Calculated properties

compound, space group, case, method, m_e* [m₀]
InS, R-3m, "freestanding sheet, 4 layers", DFT-LDA, 0.18